orthorhombic Sr₅VSb₄ (Cmc2₁, No. 36); r2SCAN; E_form -0.96 eV per atom
CaFe2Ge2 (C2/m), double counting: fixed, bands: r2scan, kelvin: 600; r²SCAN+DMFT at 600 K with a fixed double counting, paramagnetic; band gap of the paramagnetic state from DMFT 0.0 eV; maximum single-axis long-lived local moment of the paramagnetic phase from DMFT 1.35 μ_B; largest DMFT instantaneous local moment m_inst along the spin quantisation axis 2.14 μ_B
tetragonal NbMoSn₂ (I4/mmm, No. 139); r2SCAN; calculated bandgap 0.00 eV
triclinic GaSiO₂ (P1, No. 1); r2SCAN; volume 16.4 Å3/atom
BaScCo3 (C2/m); r2SCAN (remark: the magnetic order is undecided); largest atomic magnetic moment 1.82 μ_B; μ_0M_s 0.37 T; unsigned degree of spin polarisation at E_F 34 %; energy gain of the FM state over the most stable alternative spin configuration 2 meV per magnetic atom
orthorhombic GaS₂ (Pbcn, No. 60); r²SCAN+rVV10; volume 22.1 Å3/atom
rhombohedral Ca₃NiSi₆ (R3m, No. 160); r2SCAN; calculated bandgap 0.00 eV
tetragonal Ni₂Pd₂Au (I4/mmm, No. 139); r2SCAN; E_form -0.01 eV per atom